Calculated properties

## Pt<sub>5</sub>In in No. 12
r2SCAN results
CIE L*: 85
a*: 1
CIELAB b*: 5
CIELAB chroma: 5

## Ag<sub>2</sub>PbF<sub>4</sub> in No. 141
r²SCAN shifted to the HSE06 gap results
direct absorption edge (α = 1 μm⁻¹): 4.24 eV
computed E<sub>onset</sub> − E<sub>g</sub>: 0.29 eV
direct absorption edge (α = 10 μm⁻¹): 4.39 eV
direct-transition absorption coefficient α(589 nm): 0.00 per μm
ideal solar conversion efficiency of a 0.5 micron thick PV cell without phonon-assisted absorption: 0.0 %

## CsCaRhF<sub>6</sub> in No. 74
r²SCAN shifted to the HSE06 gap results
direct absorption edge (α = 1 μm⁻¹): 3.62 eV
computed E<sub>onset</sub> − E<sub>g</sub>: 0.26 eV
direct absorption edge (α = 10 μm⁻¹): 3.90 eV
direct-transition absorption coefficient α(589 nm): 0.00 per μm
ideal solar conversion efficiency of a 0.5 micron thick PV cell without phonon-assisted absorption: 0.7 %

## SrSnOTe in No. 57
r²SCAN+rVV10 results
hull distance: 131 meV/atom
E<sub>coh</sub>: 4.36 eV atom⁻¹
density: 5.27 g/cm^3
energy of formation including the spin-orbit interaction: -1.659 eV atom⁻¹

## ordered Cs<sub>1.5</sub>Na<sub>0.5</sub>AuP in No. 6
r²SCAN+rVV10 results
energy spacing of the two uppermost valence bands: 0.57 eV

## K<sub>2</sub>TcBr<sub>5</sub>Cl in No. 107
r²SCAN+rVV10 shifted to the HSE06 gap results
computed E<sub>onset</sub> − E<sub>g</sub>: 0.26 eV
direct absorption edge (α = 10 μm⁻¹): 2.98 eV
direct-transition absorption coefficient α(589 nm): 0.00 per μm
ideal solar conversion efficiency of a 0.5 micron thick PV cell without phonon-assisted absorption: 7.6 %

## LaIrCuZn in No. 160
r2SCAN results
mean Bader effective charge Q<sub>B</sub> of La: 1.51 e
mean Bader effective charge Q<sub>B</sub> of Ir: -1.39 e
mean Bader effective charge Q<sub>B</sub> of Cu: -0.29 e
mean Bader effective charge Q<sub>B</sub> of Zn: 0.18 e

## V<sub>2</sub>MnB<sub>2</sub> in No. 127
r2SCAN results
ħω_p: 3.80 eV
r.m.s. Fermi speed: 3.01 ×10⁵ m/s
ρ<sub>0λ</sub> product: 10.9 ×10⁻¹⁶ Ω m²
lowest Drude plasma frequency: 3.69 eV
largest intraband plasma frequency: 4.02 eV
figure of merit ρλ along the optimal transport axis: 10.4 ×10⁻¹⁶ Ω m²